First-principles data

## α-cristobalite SiO2(101) surface with 4.9 single silanol groups per nm², band of the skeletal bend at CH bonded to two C and Hf (the lower in wavenumber of 2 such; 2 modes per cell) at the reacting site after the step O-Hf(C5H5)(NMe2)(OH)* + H2O → O-Hf(C5H5)(OH)2* + HNMe2 (earlier: HfCp(NMe2)3 binds at O-H and loses NMe2 as HNMe2, then H2O replaces the grafted group's NMe2 with OH, releasing HNMe2), slab model with a cell area of 1.6 nm²
r2SCAN+rVV10 results
remark: such values missed their lab check in r2SCAN+rVV10; the product may have lower forms
intensity-weighted harmonic frequency ΣI_iω_i/ΣI_i: 631 1/cm
harmonic wavenumber ν̃ of the deuterated analogue (D instead of H): 551 1/cm

## Co at the Σ3 (112)[1-10] symmetric tilt grain boundary in fcc Rh, one solute atom per 0.71 nm²
RPBE results
remark: only its sign in r2SCAN was checked against measurements
Rice-Wang change in work of separation per solute atom, solute at its most stable site on either fracture surface (negative if embrittling): -0.08 eV

## wurtzite GaN (P63mc), Cd on Ga's site next to Mg on Ga's site, charge 0, spin 1, about Cs symmetry, nucleus: Ga with 4 N at 1.92 to 1.94 Å, 1.92 Å from the atom with the most spin, mean of 2 alike
r2SCAN on HSE06 geometries results
nuclear quadrupole coupling constant (NQCC) of gallium-69: 7.24 MHz
net unpaired spin inside the atomic Voronoi polyhedron: -0.005 electrons

## amorphous mixed oxide of indium, gallium and zinc in the atomic proportions 1:2:1, O atom (bonded to 3 In and 1 Ga; 3.51 Å from the defect) at an O vacancy with one H 3.5 Å away (charge -1; as H on metal; the missing O was bonded to 1 In and 2 Ga; the metals nearest to the vacant site are In at 1.5 Å, Ga at 1.7 Å, In at 2.6 Å, Ga at 2.9 Å and Ga at 3.2 Å)
LAK on r2SCAN geometries results
remark: such values missed their lab check; a learned potential made the glass; metals trap two of the electrons, and in HSE06 such forms are almost never as stable as charge +1
¹⁷O quadrupolar coupling constant C_Q: -2.70 MHz

## Al2O3(0001) (α phase, clean surface), N atom (bonded to C and Ta) of intact adsorbed Ta(NtBu)(NEt2)3, adsorption density 0.73 nm⁻²
PBEsol ΔSCF on r2SCAN+rVV10 geometries results
remark: its lab check passed, but had no case like this; partly dissociated, with a bond stretched by over 18%
BE(N 1s) relative to E_vac of the surface prior to adsorption (single-line experimental calibration): 402.46 eV

## amorphous In-Zn-O with In:Zn = 2:1, Zn atom (bonded to 4 O; to 5 O without the defect; 2.26 Å from the defect) at interstitial H (charge +1; as a hydroxyl; nearest metals Zn at 2.3 Å, In at 2.6 Å, In at 2.7 Å, In at 2.8 Å and In at 3.0 Å)
r²SCAN results
remark: not checked against measurements; a learned potential made the glass; without the cell's charged background, about 0.2 eV higher per unit of positive charge; with the core hole its sign may differ
Zn 1s BE shift (initial state only) vs. mean Zn BE of the defect-free film: 0.10 eV
initial-state Zn 1s core-level binding energy shift relative to the same atom in the defect-free structure: 0.36 eV

## amorphous In-Zn-O with In:Zn = 1:5, O atom (neighbours Zn at 1.99 Å (which has 3 O), Zn at 2.09 Å (5 O), Zn at 2.17 Å (4 O), Zn at 2.21 Å (4 O), In at 2.23 Å (6 O); 2.63 Å from the defect) at an O vacancy holding one H (charge +1; as H on metal; the missing O was bonded to 4 Zn; nearest metals Zn at 1.9 Å, Zn at 1.9 Å, Zn at 2.1 Å, Zn at 2.6 Å and Zn at 3.2 Å)
HSE06 on r2SCAN geometries results
remark: such values missed their lab check; a learned potential made the glass
¹⁷O quadrupolar coupling constant C_Q: 1.66 MHz
asymmetry ηQ of the quadrupole coupling tensor: 0.73

## Si(110), with one H on each top Si atom, etch step H2O2(g) → H2O (near the surface, with no covalent bond to it) + O (on the site's own Si and its neighbour Si), with the surface's Si-Si parted (the first reaction of H2O2 near the Si-Si back bond of (*Si)(*SiH)SiF2; once the site has reacted with 1 HF), 1.25 nm² cell
transition-state theory on RPBE//r2SCAN+rVV10 results
remark: r2SCAN+rVV10 missed its lab check on barriers; another bond may react more easily
log₁₀[r(1 Torr, 25 °C)/s⁻¹] for reaction from the gas phase (r per free site): -6.3
log₁₀[r(1 Torr, 250 °C)/s⁻¹] for reaction from the gas phase (r per free site): -2.9
log₁₀[r(1 Torr, 600 °C)/s⁻¹] for reaction from the gas phase (r per free site): -0.9

## hexagonal wurtzite GaN with 4.17% anion-site P doping, stress-free conditions, Ga48P2N46 computational cell, concerted polarization reversal of the whole cell via the layered hexagonal geometry
GGA-PBEsol results
remark: not checked against measurements
ferroelectric switching barrier: 485.6 meV per formula unit
energy of the polarization-reversed state with respect to the starting state, for a fixed dopant arrangement: 0.0 meV per formula unit
c-axis spontaneous polarization, half the polarization change on switching: 131.3 μC/cm²

## Pb_Au at the Σ7 (321)[-111] STGB in fcc Au, coverage of 1 Pb per 0.32 nm² of grain boundary, loaded in tension perpendicular to the boundary at 0 K without Poisson contraction, 44-site bicrystal supercell with a smallest lateral dimension of 5.1 Å and boundaries separated by 12 Å, strain referenced to the pristine bicrystal's length
r²SCAN results
d_Au–Au, most-stretched bond, at 0% strain: 3.07 Å
largest void radius at 0% strain (measured to the nearest nucleus): 2.2 Å
largest void radius at 18% strain (measured to the nearest nucleus): 2.6 Å
largest lateral relative displacement of neighbouring atom pairs at 18% strain: 3.6 Å

## 4H-silicon carbide, Mg-B pair (Mg_Si–B_Si), 4H polytype, charge +1, spin 1, on the quasi-cubic site of Si and the quasi-cubic site of Si, about C1 symmetry, nucleus: Mg with 4 C at 2.15 to 2.29 Å, part of the defect, 2.15 Å from the atom with the most spin
PBEsol on HSE06 geometries results
remark: the isotropic part lacks core polarization
isotropic HFCC of magnesium-25: 4.46 MHz
²⁵Mg axial hyperfine parameter b (A∥ = a + 2b): 0.98 MHz

## amorphous In-Ga-Zn oxide (In:Ga:Zn = 5:1:3), Zn atom (bonded to 4 O at 1.91 to 2.02 Å), defect-free, quenched sample 5
r2SCAN with semicore states results
remark: such values missed their lab check; a learned potential made the glass
zinc-67 quadrupolar coupling C_Q: 10.4 MHz

## iodine loss from adsorbed SiI3 (SiI3* → SiI2* + I*) on the Ni/Si-terminated NiSi(010) slab with bulk axes b < a < c
rev-vdW-DF2 results
I–Si distance in the transition state, breaking bond: 3.39 Å
abs(ν_imag) at the TS, rigid slab: 21 1/cm
Q_ads^TS (Bader, net): -0.51 e
E_ZPE(TS) − E_ZPE(IS): 0.00 eV

## (NH2 + H)/AlN(10-10) at full coverage (one NH2 atop each surface Al, one H atop each surface N), band of the Al-N stretch of NH2 bonded to Al (mixed with the rock of NH2 bonded to Al; motion of the slab's own bonds; 4 modes per cell) at the reacting site before the step N-H* + Hf(NEtMe)4 → N-Hf(NEtMe)3* + HNEtMe, slab model with a cell area of 0.9 nm²
r2SCAN+rVV10 results
ω_harm (lowest mode of the band): 711 1/cm
harmonic vibrational frequency of the band's highest mode: 749 1/cm
harmonic infrared absorption frequency for surface-normal polarisation: 741 1/cm
harmonic wavenumber for an electric field parallel to the surface: 724 1/cm

## vapor-phase conversion of HfF4 to Hf(CH3N(CH3)NH)F3 by protonolysis with (CH3)2NNH2 (byproduct HF)
ωB97X-D3(BJ) results
Hf–N internuclear separation for the new bond in the first-listed product: 2.02 Å
first-product Mayer bond order for the newly created Hf–N bond: 1.26
Hirshfeld charge of Hf in the first product: 0.87 e
newly formed H–F bond distance in product 2: 0.93 Å
Mayer bond order of the new H-F bond in the second product: 0.97

## beta-silicon nitride (P63/m), Si-Hf pair (Si_N–Hf_Si), lowest-energy configuration for each charge state
r²SCAN results
remark: the pair may not be bound; not checked against measurements
relaxation volume for q = -1, EF at the VBM: 14.5 Å3
relaxation volume at charge -1, Fermi level at the bottom of the conduction band: 12.2 Å3
rate of change of the formation energy with equibiaxial tensile strain in (001), charge -1, Fermi level at the top of the valence band: -361 meV/%
minimum ∂E_form/∂ε over orientations, uniaxial tension along [100] with lateral relaxation, charge state -1, Fermi level at Ev: -190 meV/%
max ∂E_form/∂ε for [100] uniaxial stress, tension positive, maximum taken over orientations, charge state q = -1, εF = VBM: 27 meV/%